Simulation summary

| Crystal | System | Functional | Calculated density [g/cm3] | Effective polar-mode frequency [cm⁻¹] |
|---|---|---|---|---|
| Mg-doped monoclinic ZrO2 (P21/c) with Mg on 3.12% of cation sites and charge-compensating vacancies on 1.56% of O sites | clamped to the polar phase's (111) plane at +2% biaxial strain, in its own lowest orientation, one quasi-random Zr31MgO63 cell | r²SCAN+rVV10 | 5.905 | 339 |